DFT results

Within HISS, a complex of fluorine on the oxygen site and carbon on the oxygen site in low quartz (silicon(IV) oxide) (net spin moment: 0 μB for charge +3, 1 μB for charge +2) (remark: one charge is never the lowest (negative U); the pair isn't bound at some charges; an unsure charge correction; such values missed their lab check) is found to have a PL band width W(0 K) for electron capture by the +3 state of 0.79 eV.
Ti on Hf's site in HfSiO4 (I41/amd) (net spin 0 μB at charge 0 and 1 μB at charge -1) was studied in HSE (remark: such values missed their lab check), where its PL band width W(0 K) for electron capture by the 0 state equals 0.59 eV and its photoluminescence linewidth at 0 K for recombination of a valence-band hole with the defect in charge state -1 equals 0.57 eV.
Within HISS, an oxygen divacancy in hafnium zirconate (Pc) (on the O site with 2 Hf + 1 Zr neighbours at a mean 2.11 Å and the O site with 2 Hf + 2 Zr neighbours at a mean 2.19 Å, net spin 1 μB at charge -1 and 0 μB at charge -2, metastable configuration at charge -1) (remark: one charge is never the lowest (negative U); the host also self-traps holes; such values missed their lab check) is found to have a photoluminescence linewidth at 0 K for recombination of a valence-band hole with the defect in charge state -2 of 0.40 eV.
Substitutional iridium in diamond cubic elemental silicon (Fd-3m) (net spin moment: 1 μB for charge 0, 0 μB for charge -1) was studied in r²SCAN (remark: one charge would lose its carrier to a band; such values missed their lab check), where its photoluminescence linewidth at 0 K for recombination of a valence-band hole with the defect in charge state -1 equals 0.10 eV.
Nickel on the gallium site in zinc-blende gallium monophosphide (net spin moment: 2 μB for charge -1, 1 μB for charge -2) was studied in DD-r2SCAN (remark: such values missed their lab check), where its PL band width W(0 K) for electron capture by the -1 state equals 0.14 eV and its photoluminescence linewidth at 0 K for recombination of a valence-band hole with the defect in charge state -2 equals 0.15 eV.
Within DD-r2SCAN, a complex of fluorine on the oxygen site and barium on the hafnium site in monoclinic hafnium dioxide (on O bonded to 3 Hf at 2.08 Å on average, magnetization 1 μB per cell at charge 0 and 0 μB per cell at charge -1) (remark: one charge is never the lowest (negative U); such values missed their lab check) is found to have a PL band width W(0 K) for electron capture by the 0 state of 0.55 eV.
Within HISS, Sc on Si's site next to a vacancy of C in 4H-SiC (P63mc) (on the hexagonal site of C and the quasi-cubic site of Si, net spin 1 μB at charge 0 and 0 μB at charge -1) (remark: the spin is unsure; such values missed their lab check) is found to have a PL band width W(0 K) for electron capture by the 0 state of 0.38 eV and a photoluminescence linewidth at 0 K for recombination of a valence-band hole with the defect in charge state -1 of 0.41 eV.
Within DD-r2SCAN, nitrogen on the oxygen site in α-aluminium oxide (net spin moment: 1 μB for charge +4, 0 μB for charge +3) (remark: it has rearranged away from the named sites; the same atoms are lower as another defect; an unsure charge correction; such values missed their lab check) is found to have a PL band width W(0 K) for electron capture by the +4 state of 0.87 eV.